DFT results

formula, space group, functional, result
Cs2MgU2S6 (cesium magnesium uranium sulfide), "C2/m, #12", r2SCAN+rVV10, cesium 5p occupation number per atom 6.0; normalized first moment of the occupied Cs 5p projected density of states about EF -9.52 eV; uranium 6d occupation number per atom 2.4; uranium 5f occupation number per atom 2.9; normalized first moment of the occupied U 5f projected density of states about EF -1.21 eV; sulfur 3p occupation number per atom 4.7
Sr3PdGa3 intermetallic, "C2/m, #12", r²SCAN, palladium 4d occupation number per atom 9.4; normalized first moment of the occupied Pd 4d projected density of states about EF -3.16 eV; gallium 4s occupation number per atom 1.5; normalized first moment of the occupied Ga 4s projected density of states about EF -5.93 eV; gallium 4p occupation number per atom 2.7; normalized first moment of the occupied Ga 4p projected density of states about EF -1.58 eV
Ca2Pd3Ge4Si, "P-4m2, #115", r²SCAN, palladium 4d occupation number per atom 9.3; normalized first moment of the occupied Pd 4d projected density of states about EF -3.63 eV; germanium 4s occupation number per atom 1.5; normalized first moment of the occupied Ge 4s projected density of states about EF -8.76 eV; germanium 4p occupation number per atom 3.0; normalized first moment of the occupied Ge 4p projected density of states about EF -3.43 eV
Sc2ZrNiCu2Ga3, "Amm2, #38", r²SCAN, copper 3d occupation number per atom 9.6; normalized first moment of the occupied Cu 3d projected density of states about EF -3.66 eV; gallium 4s occupation number per atom 1.2; normalized first moment of the occupied Ga 4s projected density of states about EF -6.73 eV; gallium 4p occupation number per atom 2.6; normalized first moment of the occupied Ga 4p projected density of states about EF -2.80 eV